First-principles data

At the r2SCAN+rVV10 level, cubic PtCs<sub>2</sub>Xe (Fm-3m, cubic) shows a net magnetization of 0.0 μ_B/atom.
At the r2SCAN+D4 level, rhombohedral AuLi<sub>2</sub>Cl<sub>3</sub> (R-3m, rhombohedral) shows a net magnetization of 0.0 μ_B/atom.
At the DFT-r2SCAN level, tetragonal Zn<sub>2</sub>Sr<sub>2</sub>NaN<sub>3</sub> (I4/mmm, tetragonal) shows a net magnetization of 0.0 μ_B/atom.
At the r2SCAN+U level, trigonal PdFe<sub>2</sub>O<sub>6</sub> (P312, trigonal) shows a net magnetization of 0.0 μ_B/atom.
According to DFT-r2SCAN, monoclinic PbCl<sub>2</sub>·2H<sub>2</sub>O (Cm, monoclinic) has a net magnetization of 0.0 μ_B/atom.
At the r2SCAN+U level, cubic ordered Rb<sub>1.5</sub>K<sub>1.5</sub>FeF<sub>6</sub> (Ia-3d, cubic) (remark: the magnetic order is undecided) shows a net magnetization of 0.5 μ_B/atom.
At the DFT-PBE level, monoclinic V<sub>2</sub>Sc<sub>3</sub>Si<sub>4</sub> (P2<sub>1</sub>/c, monoclinic) shows a net magnetization of 0.0 μ_B/atom.
At the DFT-PBE level, rhodochrosite (MnCO3) (R-3c) shows a net magnetization of 0.0 μ_B/atom.